Simulation summary

Q: What does r²SCAN+rVV10 give for I-covered Nb(110) at a coverage of 9.8 I atoms/nm², starting from the clean surface (0.92 nm² cell) (remark: a rebuilt layer, which a real surface needn't reach; from a provisional projection)?
A: The avg. ICOHP(Nb–Nb) of intact backbonds before modification (lifted surface Nb bound to 5 added I) is -2.20 eV and the average back-bond ICOHP after modification (intact bonds to Nb only, lifted surface Nb coordinated to 5 added I) is -1.34 eV.